Calculated properties

DFT-r2SCAN gives the 11 non-hydroxyl O atoms (those within 4 Å of the defect) at interstitial H (charge -1; as a hydroxyl; nearest metals Ga at 2.3 Å, Ga at 2.4 Å, Ga at 3.0 Å, Ga at 3.0 Å and Ga at 3.1 Å) in InGaZnO$_4$ in a low-density amorphous state at 5.53 g/cm³ (remark: not checked against measurements; a learned potential made the glass; metals trap two of the electrons, and in HSE06 such forms are almost never as stable as charge +1; includes a lasting rearrangement of the glass; without the cell's charged background, about 0.2 eV higher per unit of positive charge) a mean initial-state O 1s binding-energy shift (relative to the same atoms without the defect) of 0.19 eV.
r²SCAN+rVV10 in VASP predicts that CF$_2$ on unpassivated, bare W(110) (0.88 intact molecules per nm²) (remark: this method missed its lab check; at best metastable, as a reacted form is lower in r2SCAN+rVV10) has an adsorption energy (negative if bound) of -2.81 eV.
r²SCAN + Boltzmann transport gives fcc Cu(100) with 4.9 N atoms per nm², deposited at random and annealed (mean of 2 samples, 102 Å² surface cell) (remark: this method missed its lab check; some of the deposited atoms didn't stay) a diffuseness 1 - p of electron scattering (share of drift momentum lost, 0 if specular) of 0.641 and an added resistivity times thickness per surface of a thick film of 7.31 μΩ cm nm.
transition-state theory on rev-vdW-DF2//r²SCAN+rVV10 gives the reaction SiH4(g) → SiH3* + H* (dissociative adsorption) at the two atoms of one dimer (bare Si and bare Si) on clean Si(001)-2x1, one Sb in the nearest non-bonded like site of the top layer (surface supercell of 2.36 nm²) (remark: r2SCAN+rVV10 missed its lab check on barriers) a log10 of the rate of crossing the barrier in s⁻¹ (from the gas at 1 Torr, per free site, 400 °C) of 2.5, a log10 of the rate of crossing the barrier in s⁻¹ (from the gas at 1 Torr, per free site, 600 °C) of 2.6, a log10 of the rate of crossing the barrier in s⁻¹ (from the gas at 1 Torr, per free site, 800 °C) of 2.8, a log10 of the rate of crossing the barrier in s⁻¹ (from the gas at 1 Torr, per free site, 1000 °C) of 2.9, a log10 of the rate constant of crossing the barrier in s⁻¹ (from the adsorbed state, 400 °C) of 9.8 and a log10 of the rate constant of crossing the barrier in s⁻¹ (from the adsorbed state, 600 °C) of 10.3.
ωB97M-V//ωB97X-D3(BJ) gives gaseous GaCl(PH3) (name: chloro(phosphine)gallium) a ground-state spin multiplicity of 1.
r²SCAN-D4//ωB97X-D3(BJ) gives the gas-phase dissociation AlMe3 → AlMe2 + CH3 (remark: not checked against measurements) a bond dissociation energy at 0 K of 3.25 eV.
RPBE//rev-vdW-DF2 gives the reaction 2 Co(CO)3(NO)(g) + 9 AlH(CH3)2(g) → Co2Al9(s) + 2 HCN(g) + 8 CO(g) + 19/2 H2(g) + 14 CH3(g) (remark: this method missed its lab check, putting depositions too far uphill) an electronic reaction energy of 24.14 eV, a reaction free energy with each gas at 1 bar (200 °C) of 9.16 eV, a reaction free energy with each gas at 1 bar (300 °C) of 6.51 eV and a reaction free energy with each gas at 1 bar (400 °C) of 3.89 eV.
PBEsol + Kubo-Greenwood gives a random distribution of H on the C sublattice of WC (tungsten carbide) in P-6m2, #187 (6% of C sites, equivalent to 2.9 per 100 total lattice sites, no thermal vibrations, isotropic average) (remark: not checked against measurements; the extrapolation to zero broadening is over 20% unsure) a residual resistivity of 71.1 μΩ cm and a residual resistivity per defect concentration of 24 μΩ cm per % of sites.
r²SCAN+rVV10 predicts that Ge on Te's site in trigonal Te in P3121 has a Bader charge of the Ge atom (defect charge -2) of 0.26 e.
LAK with a full core hole on r²SCAN geometries predicts that an O atom (neighbours Ga at 1.87 Å (which has 4 O), Zn at 2.00 Å (5 O), In at 2.12 Å (5 O)) in amorphous In-Ga-Zn oxide (In:Ga:Zn = 1:3:2) (defect-free, quenched sample 1, 1 eV broadening, energy scale calibrated to ZnO's measured peak) (remark: not checked against measurements; a learned potential made the glass) has a peak cross-section of the O K-edge absorption (1st of 3 peaks) of 1.14 Mb, a peak cross-section of the O K-edge absorption (2nd of 3 peaks) of 0.58 Mb and a peak cross-section of the O K-edge absorption (3rd of 3 peaks) of 0.75 Mb.
HSE06-D3(BJ)//r²SCAN+rVV10 predicts that the etch step (*N)2(*NH)Si(NH2) + HF(g) + HF(g) → (*N)2(*NH)SiF + HF(g) + NH3(g) (HF replacing NH2, with a second HF as the proton's relay) on beta-Si$_3$N$_4$ (0001) surface bearing 6.0 NH$_2$ and 6.0 NH per nm² (cell area 1.50 nm²) (remark: r2SCAN+rVV10 missed its lab check on barriers; a higher saddle may lie on the way; the saddle covers only a later part of the step) has an activation barrier (from an intermediate) of 1.21 eV and a transition-state energy (relative to the separated reactants) of -0.32 eV.
optB88-vdW//rev-vdW-DF2 predicts that SiCl* + H* → HCl* + Si* on the silicon-terminated (10-12) surface of NbSi$_2$ (remark: not checked against measurements) has a reaction energy (each species adsorbed separately) of 1.46 eV.
r²SCAN+rVV10 gives a B atom (in B2H6; bonded to 3 H, and to O of the surface) of reacted B2H6 (rearranged) on amorphous Al$_2$O$_3$ with 7.2 OH groups/nm² (adsorption density 0.90 nm⁻²) (remark: one small patch, and a learned potential made the glass; the surface is metastable, as it has a lower form; other products may be lower) a shortest bond length B-H of 1.20 Å, a longest bond length B-H of 1.33 Å, a bond length B-O (to the surface) of 1.48 Å and a height above the adsorbate-free surface's top heavy atom of 0.5 Å.
transition-state theory on r²SCAN+rVV10 predicts that the reaction Ru(EtCp)2 → C14H17Ru* + H* (by C-H scission; Ru(EtCp)2 = bis(ethylcyclopentadienyl)ruthenium) at a full inhibitor layer of trimethoxy(propyl)silane (bound by Si(nPr)(OMe)3 → SiC5H13O2* + CH2O* + ½ H2; 2.0 per nm²) on clean Mo(110) (1.54 nm² surface unit cell, gas-phase pressure of 10 Pa) (remark: not checked against measurements; an unconfirmed saddle; with estimated vibrations) has a Arrhenius activation energy of the reaction from the adsorbed state (250 °C) of 0.71 eV, a log10 of the prefactor of the reaction from the adsorbed state in s⁻¹ (250 °C) of 12.9, a log10 of the rate constant of the reaction from the adsorbed state in s⁻¹ (250 °C) of 6.1, a log10 of the reverse rate constant in s⁻¹ (250 °C) of 4.9 and a log10 of the reaction probability per collision (250 °C) of -5.7.
rev-vdW-DF2 gives SiH$_3$CH$_2$CHCH$_2$* → CH$_2$CHCH$_2$* + SiH$_3$* on Si-terminated NiSi$_2$(111) (remark: not checked against measurements) a reaction energy (each species adsorbed separately) of -0.43 eV.
harmonic transition-state theory on rev-vdW-DF2 gives the reaction between AlCl3 and Ni(tmeda)Cl2 giving AlCl4 and Ni(tmeda)Cl on the Al/Ni-terminated (110) facet of NiAl (all species adsorbed) (tmeda: tetramethylethylenediamine) (remark: this method missed its lab check on barriers; the path may rise further; a lower minimum lies just before the saddle; only an estimate, as no saddle converged; further bonds break past the saddle) a log10 of the forward rate constant in s⁻¹ (200 °C, per site at unit coverages) of 7.8, a log10 of the forward rate constant in s⁻¹ (300 °C, per site at unit coverages) of 8.5 and a log10 of the forward rate constant in s⁻¹ (400 °C, per site at unit coverages) of 9.0.
PBE0-D3(BJ)//ωB97X-D3(BJ) gives H-atom loss on electron ionization of gaseous CHFBr (products: CFBr⁺ + H + 2 e⁻) (remark: not checked against measurements) a thermochemical threshold energy at 0 K of 13.03 eV.
PBEsol on r²SCAN geometries predicts that dissolved Ni in TiN in Fm-3m (rich limits set by the pure elements or spontaneous vacancies, ignoring other compounds) (remark: not checked against measurements) has an equilibrium activation energy of diffusion as an interstitial, from its most stable site (Ti-rich) of 4.74 eV and an equilibrium activation energy of diffusion as an interstitial, from its most stable site (N-rich) of 6.08 eV.
ωB97M-V//ωB97X-D3(BJ) gives the gas-phase dissociative electron attachment e⁻ + PH2(SiMe3) → PH(SiMe3) + H⁻ (remark: not checked against measurements) a thermochemical threshold energy at 0 K of 2.73 eV.
PBEsol (partly with r²SCAN force constants) + T-matrix and Boltzmann transport gives interstitial H in zinc-blende AlP in F-43m (charge +1, no free-carrier scattering, 1e20 defects/cm³) (remark: the same calculation in r2SCAN missed its lab check on dopants that give free carriers; the defect's scattering is probably a little low; rough, as an atom is too loosely held to be harmonic; rough, as it relaxed to another structure than r2SCAN's; that move may be an artifact of one k-point) a lattice thermal conductivity at 300 K (with only the defect's force-constant change, as if it had no mass) of 35.9 W/(m K).
detailed balance with unit sticking on optB88-vdW//rev-vdW-DF2 predicts that adsorbed cyclic CH(SiH$_3$)CHCHCHCH on the Si-terminated RhSi(011) surface (MnP structure type, lattice parameters b < a < c) (remark: the same calculation in rev-vdW-DF2 missed its lab check on binding energies; a pose with a barely broken bond is lower; some starts fell apart, so it may be short-lived) has a log10 of the desorption rate constant in s⁻¹ (200 °C) of 2.0, a log10 of the desorption rate constant in s⁻¹ (300 °C) of 5.1 and a log10 of the desorption rate constant in s⁻¹ (400 °C) of 7.2.
BEEF-vdW on rev-vdW-DF2 geometries gives an ordered monolayer of the amine C6H7N (R-NH2 → RNH2*, R = phenyl) on adsorbate-free anatase TiO$_2$(101) (surface density 2.58 molecules per nm², 1 in each cell) (remark: not checked against measurements) a reaction energy per molecule (from the uncoated surface and the gas, negative if favourable) of -1.07 eV.
DFT-PBEsol predicts that the band of the Ge-H stretch of GeH bonded to three Ge (3 modes per cell) at the reacting site after the step H2S(g) → SH* + H* (at two bonded surface atoms (bare Ge and bare Ge)) on Ge(110) covered with hydrogen except at the reacting site (simulation cell of 1.4 nm²) (remark: the product may have lower forms) has a harmonic wavenumber (intensity-weighted mean) of 1993 cm-1.
RPBE predicts that a Ga dangling bond (two As and one O neighbours) near the interface of Al$_2$O$_3$ on Ga-terminated GaAs(001) (0.8 Å into the GaAs from interface 1, the upper cation-terminated (001) face of GaAs against Al2O3, total charge 0, reaction: Ga-H + HF → Ga-F + H2) (remark: one path at one site in one model; the start is hardly a minimum; not checked against measurements) has a forward barrier of 0.03 eV.